DFT results

Calculations on C10H12As2 (P-1) with rVV10 (remark: without LO-TO splitting) yield a highest zone-center phonon of 3098 cm-1.
Calculations on Hf4TaNbSe6Te6 (P1) with r2SCAN+rVV10 yield a density of states within about 0.4 eV of the Fermi level of 0.390 states/eV per atom.
Calculations on Sr2RuAlO6 (Fm-3m) with r2SCAN (remark: not the ground state) yield a lattice constant a of 7.707 Å, a density of 5.793 g/cm³ and a mean distance to the nearest neighbour of 2.072 Å.
With r2SCAN+D3(BJ), we obtain for B₄NP₂As (Pmm2) (at 1 GPa) a lattice constant a of 3.084 Å, a lattice constant b of 6.908 Å, a lattice constant c of 5.368 Å, a density of 2.819 g/cm³, a mean distance to the nearest neighbour of 1.711 Å and a shortest distance from P to its first shell of neighbours of 1.737 Å.
Calculations on LaAsO₃ (R3m) with PBEsol0+SOC yield a computed smallest direct gap of 6.219 eV, a shear modulus (Hill average) of 13.30 GPa, a Young's modulus (Hill average) of 36.91 GPa, an elastic constant C11 of 134.0 GPa, an elastic constant C12 of 100.7 GPa and an elastic constant C13 of 45.38 GPa.
With r2SCAN, we obtain for LiTiRhSn (F-43m) a formation energy of -0.7 eV/atom.
Calculations on C₁₂H₁₆CdN₂S₈ (C2/m) (-0.8% isotropic strain within the (010) plane) with DSH yield a computed smallest direct gap of 3.611 eV.
With PET-OMAD-S (machine-learned potential), we obtain for WAlO₄ (Cmmm) (under uniaxial strain of +1.5% in the [010] direction) an energy relative to the unstrained cell of 2.668 meV/atom and a uniaxial stress, positive in tension of 5.330 GPa.
Calculations on CsRbNaAs (P6₃mc) with TASK (remark: doubtful) yield a hole mass (harmonic mean over directions) of 1.634 m_e.
Calculations on CaGaF₅ (Immm) with PBEsol yield a volume of 15 Å³/atom.
With r2SCAN, we obtain for In₃Al₂P₂Sb₃ (R3m) (uniaxial [1-100] strain of +2.4%, laterally clamped) an energy relative to the unstrained cell of 5.057 meV/atom and a uniaxial stress, positive in tension of 2.301 GPa.
With HSE06, we obtain for Ti₂NbVO₈F₂ (Cm) a computed smallest direct gap of 3.857 eV.